First-principles data

With DD-RSH-CAM, we obtain for P(Mg) in cubic ordered Mg0.75Cd0.25Te (space group P-43m) (chemically ordered alloy) an emission linewidth at 300 K for hole capture by the 0 charge state of 0.52 eV.